First-principles data

According to HSE06, the point defect $\mathrm{H_{i}}$ in Bi$_{2}$GeO$_{5}$ (Cmc2$_{1}$) has an ε(+/-) − E$_{v}$ of 3.19 eV and an E$_{c}$ − ε(+/-) of 0.60 eV.
According to r2SCAN, a (001)-oriented surface of SnO$_{2}$ (Pbcn) (O-terminated, with Sn, O, O, Sn, O, O and Sn beneath) has a surface energy of 1.75 J/m².
At the r2SCAN level, a (01$\bar{1}$2)-oriented surface of rhombohedral HoOF (OF-terminated, with Ho beneath) shows a surface energy of 0.90 J/m².
At the r²SCAN+rVV10 with HSE06 band edges level, the point defect $\mathrm{Li_{Zn}}$ in ordered Cd$_{0.5}$Zn$_{0.5}$Se (R3m) shows an ε(0/-) − E$_{v}$ of 0.09 eV and an E$_{c}$ − ε(0/-) of 1.64 eV.
According to r2SCAN, a (112)-oriented surface of La$_{2}$PdAu$_{3}$Ge$_{4}$ (P4mm) (terminated by a half layer of Au, with PdGe beneath) has a work function Φ of 4.12 eV.
At the r2SCAN level, the (20-1) surface of K2MoO3S (C2/m) (ending in K over KOS) shows an outward relaxation of surface K atoms relative to the slab center of -0.32 Å.
At the r²SCAN+rVV10 level, the (100) surface of Ba2MgHfSe5 (Cmc21) (ending in Ba2MgHfSe5 over Ba2MgHfSe5, from the bulk band edges) shows an ionization potential (IP) of 4.93 eV.
According to r2SCAN, a (111)-oriented surface of LaIr$_{2}$ (Fd$\bar{3}$m) (La-terminated, with 3 Ir beneath) has a work function Φ of 1.88 eV.